Simulation summary

Q: What does r2SCAN give for CoRhPd in Cmcm?
A: The electric field gradient V_zz at Pd is 2.00 ×10²¹ V/m², the asymmetry parameter η of the Pd EFG tensor is 0.22, the unsigned quadrupole coupling constant (QCC) of Pd is 31.9 MHz and the max. NQR freq. (Pd) is 9.47 MHz.